Crystal; Symmetry; Method; Remark; ΔH_mix relative to VAu3 (Pm-3m) and NbAu3 (Pm-3m) [meV atom⁻¹]
trigonal NbV2Au9; No. 164; r2SCAN; doubtful: the cell and its end members may not have kept one structure; -21.68